Q: What does a switching path (energies and Berry phases in r2SCAN) give for orthorhombic beryllium silicon nitride in Pna2$_{1}$?
A: The intrinsic coercive electric field E$_{c}$ is 62.0 MV/cm.

Task: estimate the a switching path (energies and Berry phases in r2SCAN) result for Ag$_{2}$GeS$_{3}$ in Cmc2$_{1}$.
Answer: intrinsic coercive electric field E$_{c}$ 32.0 MV/cm